Formula  Symmetry  System  Functional  Remark  Result
a-InGaZnO₄ (6.9 OH/nm²)  -  O atom (bonded to H and C; donating an H bond to O) of intact adsorbed hexafluoroacetylacetone (enol), at a coverage of 0.86/nm²  PBEsol ΔSCF on r2SCAN+rVV10 geometries  not checked against measurements; one small patch, and a learned potential made the glass; the surface is metastable, as it has a lower form; at best metastable, as a reacted form is lower; a bond of the surface opens  core-level O 1s binding-energy shift (relative to O bonded to H and C in gaseous Hhfac) -2.61 eV
WSi2  I4/mmm  randomly placed Si vacancies, 12.2 per 100 lattice sites, or 18% of the Si sites  r2SCAN on PBEsol geometries  a cell changed shape, which a film might not allow  approx. W share of PDOS(EF) 88 %; approx. Si share of PDOS(EF) 12 %
clean Mo(110) surface  -  surface Mo atom (bonded to H and 10 Mo, and to C and Si of the adsorbate; 0.1 Å above the adsorbate-free surface's top heavy atom; one of 2 alike) beside the adsorbed product of the step SiMe3(NMe2) → SiMe3* + NMe2*, at a coverage of 0.89/nm²  PBEsol ΔSCF on r2SCAN+rVV10 geometries  its lab check passed, but had no case like this; the product may have lower forms  BE(Mo 3d5/2) relative to the Fermi edge with single-line experimental calibration 227.80 eV; XPS chemical shift of Mo 3d5/2 from the substrate component -0.09 eV
monoclinic HfO2  P21/c  P on O's site, on the O site with 4 Hf neighbours at a mean 2.20 Å, net spin 0 μB at charge +5 and 1 μB at charge +4, in a metastable form at charge +5  DFT-r2SCAN  it has rearranged away from the named sites; one charge is never the lowest (negative U); an unsure charge correction; such energies were too low in their lab check  vertical PL energy, conduction band electron captured by the defect at q = +5 0.89 eV
bare Cu(111)  -  Mo atom (in Cl3MoO; bonded to O and 3 Cl, and to 2 Cu of the surface) of the adsorbed product of the step MoOCl4 → MoOCl3* + Cl*, coverage 1.14 per nm²  r2SCAN ΔSCF on r2SCAN+rVV10 geometries  its lab check passed, but had no case like this; may be in another magnetic state; its calibration, in a metal, may not carry over; the product may have lower forms; less sure for a transition metal in a compound  BE(Mo 3d5/2) relative to the Fermi edge with single-line experimental calibration 228.76 eV
the gas-phase dissociative ionization e⁻ + Rh(C2H4)2 → Rh(C2H4)⁺ + C2H4 + 2 e⁻  -  -  ωB97M-V//ωB97X-D3(BJ)  not checked against measurements  thermodynamic threshold energy at 0 K 8.40 eV
alpha-quartz SiO₂  #154  complex of an Al atom occupying a Si lattice site and a N atom occupying an O lattice site (Al_Si–N_O), charge 0, spin 1, about C1 symmetry, nucleus: N with 1 Si at 1.77 Å and 1 Al at 1.93 Å, part of the defect and with the most spin  DFT-HSE06  -  p-orbital spin population in the atom's PAW sphere 1.160 electrons
one C atom in Ru(10-11) (substitutional site, top surface layer)  -  C moves off-site on relaxation  r2SCAN+rVV10 on rescaled rev-vdW-DF2 geometries  the same calculation in rev-vdW-DF2 missed its lab check on pure metals  substitutional defect formation energy (μ_C from gaseous CH₄ minus 2 H₂, μ_Ru from bulk solid Ru) 2.06 eV; energy of segregation from the corresponding site 4.4 Å deep to this site (negative if favorable) -2.73 eV
amorphous multicomponent oxide with In, Ga and Zn cations in a mole ratio of 1:2:1  -  Zn atom (bonded to 4 O; 3.80 Å from the defect) at an O vacancy holding two H (charge +2; as one H on metal and a hydroxyl; the missing O was bonded to 1 In, 2 Ga and 1 Zn; nearest metals Ga at 1.7 Å, Ga at 2.2 Å, In at 2.4 Å, Zn at 2.5 Å and Zn at 3.6 Å)  LAK on r2SCAN geometries  such values missed their lab check; a learned potential made the glass; the sign means little, as η is near 1  C_Q (e²qQ/h) of ⁶⁷Zn 16.8 MHz
dissociation of adsorbed AlH₃Cl into adsorbed AlH₂Cl and H on the Al/Ni-terminated NiAl(110) surface  -  -  optB88-vdW//rev-vdW-DF2  the same calculation in rev-vdW-DF2 missed its lab check  transition-state energy relative to the adsorbed reactant 0.06 eV
AuGa₂  #225  -  PBEsol + Boltzmann transport  the same calculation in r2SCAN missed its lab check  λ_mfp at 295 K, from ρλ/ρe-ph 10.8 nm; current-weighted electron mean free path at 295 K 11.6 nm
Au substituting for Si at the Σ19 (331)[1-10] symmetric tilt grain boundary in diamond-cubic Si  -  substituting on the most open Si site, charge 0, one solute atom per 0.97 nm²  DFT-r2SCAN  not checked against measurements  E_seg relative to a substitutional site in bulk Si (negative if bound) -0.64 eV
monoclinic Ga₂O₃  -  complex of a missing O atom and a H interstitial (V_O–Hᵢ), on O bonded to 3 Ga at 1.91 Å on average, magnetization 1 μB per cell at charge +2 and 0 μB per cell at charge +1, not the lowest-energy form at charge +1  DD-r2SCAN  one charge is never the lowest (negative U); the pair isn't bound at some charges  (2+/+) double donor level above the valence band 3.02 eV; (2+/+) double donor level below the conduction band 2.52 eV
gas-phase ion-pair formation e⁻ + SiH3(OiPr) → SiH3⁻ + OiPr⁺ (rearranged) + e⁻  -  -  PBE0-D3(BJ)//ωB97X-D3(BJ)  not checked against measurements  thermodynamic threshold energy at 0 K 8.81 eV
pseudomorphic V on bare ZrN(100)  -  -  r2SCAN+rVV10  -  in-plane biaxial strain relative to the film's own bulk bcc (100) (positive = tensile) 8.8 %
Cr transport along the Σ9 (221) symmetric [1-10]-tilt grain boundary in face-centered cubic Au  -  -  DFT-r2SCAN  this method missed its lab check  relative energy of substitutional Cr, referenced to the most stable Cr state there 0.00 eV; ΔE(Cr_Au–V_Au) vs. the lowest-energy Cr configuration there 0.41 eV; excess energy of interstitial or interstitialcy Cr over the most favorable Cr state there 0.76 eV